Simulation summary

r2SCAN gives rhombohedral MnCr2TiSe6 (R3, No. 146) a modulus of rigidity (G) of 36.3 GPa, an E-modulus of 94.0 GPa, a ν of 0.29, a calculated density of 5.41 g cm⁻³, an inverse volume compressibility of 75.9 GPa and a universal anisotropy index (5G_V/GR + KV/KR − 6) of 0.24.